Simulation summary

BiSbTe3 (P2/m), interstitial Li, an ordered alloy | hybrid DFT (HSE06) | distance from the Li atom to its nearest neighbour, Te (charge +1): 2.90 Å
Mg3CdTe4 (P-43m), Li on Cd's site, an ordered alloy | hybrid DFT (HSE06) | distance from the Li atom to its nearest neighbour, Te (charge +1): 2.61 Å | displacement of the Li atom from the lattice site (charge +1): 0.53 Å